Compound, Symmetry, Functional, Remark, ΔHf [eV/atom]
tetragonal W2MoV3Si3, I4mm, DFT (PBEsol), -, -0.25
rhombohedral ordered Hg0.5Zn0.5Se0.5Te0.5, R3m, MACE-MPA-0+D3(BJ) (machine-learned potential), -, -0.27
hexagonal KHg3NiF9, P-6c2, PBE+U, -, -1.98
ZrV5CN5, P3m1, DFT (PBEsol), -, -1.13
orthorhombic Hf3CN2, Cmmm, DFT (PBE), -, -1.54
orthorhombic Ti3TaSi2Ge2, Pmmm, PET-OMAD-S (machine-learned potential), -, -0.48
tetragonal HfCo2Si2, I4/mmm, PET-OMat-S (machine-learned potential), -, -0.75
ZrTi3Si4, P21/m, DFT (PBEsol), -, -0.87
trigonal Ni2Zn2Ta2O9, P-3c1, PBE+U, -, -2.35
monoclinic TiMoN2, Cc, MACE-MPA-0 (machine-learned potential), -, -0.94
hexagonal CaAgAs, P6_3/mmc, PET-MAD-S 1.6 (machine-learned potential), -, -0.87
RbHgH3, Pm-3m, DFT (PBEsol), -, -0.01
hexagonal In2NP, P-6m2, rev-vdW-DF2, -, 0.58
rhombohedral Al7PAs5Sb, R3m, DFT (PBEsol), -, -0.38
orthorhombic ordered In0.75Ga0.25S, Cmmm, PET-MAD-S 1.6 (machine-learned potential), -, -0.56
Hf3W3Ga2, R32, PET-OMat-S (machine-learned potential), -, -0.01
trigonal PdNi, P-3m1, SevenNet-l3i5 (machine-learned potential), -, 0.08
cubic LiTi2Se4, Fd-3m, DFT (PBEsol), -, -1.15
trigonal TaSi3C4, P3m1, DFT-LDA, -, -0.05
Ge2BiSb3S8, C222, optB88-vdW, -, -0.41
trigonal CdBeSSe, P3m1, PET-MAD-S 1.6+D3(BJ) (machine-learned potential), -, -0.77
monoclinic CsYZn8, C2/m, PET-OMat-S (machine-learned potential), -, -0.06
In2AlBN4, Cm, PET-OMAD-S (machine-learned potential), -, -0.33
tetragonal LaBiV2O8, I-4m2, PBE+U, -, -2.69
Nb2VRe, P2/m, DFT (PBEsol), -, -0.14
cubic Ba3AsSb, Pm-3m, vdW-DF-C09, -, -0.90
rhombohedral ordered MgGe0.5Si0.5O3, R3, DFT (PBE), -, -2.42
tetragonal CaPbHf2O6, P4/mmm, DFT (PBEsol), -, -2.99
Y10FeAl3, P63/mmc, DFT (PBE), -, -0.22
orthorhombic Y2Sc3N5, Immm, PET-MAD-S 1.6 (machine-learned potential), -, -2.06
monoclinic ordered Na3Ta0.5Nb0.5O8, C2, DFT-LDA, doubtful: it includes the strain energy of another functional's geometry, -1.71
monoclinic PdWS2Se2, Cm, rVV10, -, -0.33